DFT results

Compound	Symmetry	Case	Method	Remark	Result
Mg6SeTe5	Cm	-	PET-MAD-S 1.6 (machine-learned potential)	-	lowest zone-centre optic mode frequency (negative when imaginary) 41.75 1/cm
B5P2As2Sb	I-4m2	-	PBEsol0	-	calculated band-gap energy 1.66 eV
ZnSnO2	P4/nmm	-	DFT (PBEsol)	-	length of lattice vector a 3.903 Å; c-axis lattice parameter 8.672 Å; mass density 5.432 g/cc; mean nearest-neighbour (NN) spacing 2.122 Å
BaIr2B2	I4/mmm	-	RPBE	doubtful: it includes the strain energy of another functional's geometry	ΔH_f -0.55 eV/atom
W6Mo	Fmmm	-	PET-OMat-S (machine-learned potential)	-	average volume per atom 16.1 Å3/atom
TiSi6C7	R3m	-1.5% axial strain in the [0001] direction	GFN1-xTB (tight binding)	-	orientationally averaged effective hole mass (harmonic average) 1.313 mₑ; strain energy per atom 2.720 meV per atom; longitudinal stress in uniaxial tension (+) or compression (−) -5.156 GPa
Y2ScGaN4	R-3m	-	mBJ	-	orientationally averaged effective hole mass (harmonic average) 0.698 mₑ
ScGaAl6N8	C2/m	(100) plane strained biaxially by -0.75%	PET-OMat-S (machine-learned potential)	-	strain energy per atom 1.237 meV per atom; mean in-plane stress σ_∥ (positive = tensile) -3.054 GPa
CrTe2	Pa-3	spin polarisation off	LAK	doubtful	N(E) within ~0.4 eV of E_F 1.090 states/eV per atom
ScH2F	P4/mmm	-	PW91	-	average volume per atom 15.3 Å3/atom
KNa3In2Al2	P-4m2	-0.5% axial strain in the [110] direction	DFT (PBEsol)	-	calculated band-gap energy 0.00 eV
Hf2Se3Te	P-3m1	P-3m1 order with 12% unlike pairs	PBE+D3(BJ)	-	N(E) within ~0.4 eV of E_F 0.178 states/eV per atom; total energy with respect to the P3m1 configuration with 25% unlike-atom pairs 0.220 meV per atom